Simulation summary

Task: estimate the DFT-r2SCAN result for V_GaH_2 near the interface of amorphous Al2O3 on amorphous InGa3Zn2O8 (2.2 Å into the amorphous InGa3Zn2O8 from interface 1) (remark: one site in one model; one charge is only metastable; the glass itself may hold the carrier; includes a wider rearrangement of the stack; the same calculation in HSE06 missed its lab check).
Answer: Et − Ev (+3/+2), a-InGa3Zn2O8 -0.01 eV